Calculated properties

At the r2SCAN+rVV10 level, thortveitite-type In2Ge2O7 (C2/m) shows a shear modulus of 54 GPa and a Young's modulus of 144 GPa.
According to r2SCAN, Pt3Ta (Pmmn) has a shear modulus of 97 GPa and a Young's modulus of 260 GPa.